Calculations on an O atom (neighbours Ga at 1.80 Å (which has 4 O), Zn at 1.92 Å (4 O), Zn at 1.94 Å (2 O); 3.05 Å from the defect) at an O vacancy holding one H (charge -1; as H on metal; the missing O was bonded to 1 Ga and 3 Zn; nearest metals Zn at 1.5 Å, Ga at 1.7 Å, Zn at 2.0 Å, Zn at 2.3 Å and Ga at 3.5 Å) in amorphous In-Ga-Zn oxide (In:Ga:Zn = 1:3:6) with r²SCAN (remark: not checked against measurements; a learned potential made the glass; metals trap two of the electrons, and in HSE06 such forms are almost never as stable as charge +1; without the cell's charged background, about 0.2 eV higher per unit of positive charge; with the core hole its sign may differ) yield a ΔEB(O 1s, initial state) with respect to the pristine-film O average of -0.52 eV and an initial-state contribution to the O 1s binding energy shift, referenced to the same atom with no defect present of -0.58 eV.
With rev-vdW-DF2, we obtain for the reaction AlH3(N(CH3)3)* → AlH3* + N(CH3)3* on Al/Sc-terminated Al3Sc(111) precovered with 5.2 I per nm² (1.16 nm² cell) (remark: this method missed its lab check on clean surfaces' barriers; the layer rearranges into a higher form than its reference, and a lower one may exist; no saddle was found on the path) a barrier along the proposed path, relative to the adsorbed reactant of 1.17 eV.